DFT results

formula	symmetry	method	resistivity times mean free path along worst axis [×10⁻¹⁶ Ω m²]	spin polarisation of current [%]
FeZn2	Cmcm, No. 63	r2SCAN	14.3	73